We ran r²SCAN+rVV10 on an isolated slab with 6 metal-atom layers built from bulk antipolar Pbca HfO2 in the (001) orientation (indexed on a 10.0 × 5.2 × 5.0 Å cell, bare, doped with 2 N for O and 1 O vacancy per 52 Å² cell, dopants in the second cation layer) (remark: not checked against measurements; includes a move of the O vacancy to the surface) and found that its solution energy with NH3 consumed and H2O released is 2.720 eV per N and its change in vacuum-level offset upon doping (face nearer the dopants minus far face) is -0.12 eV.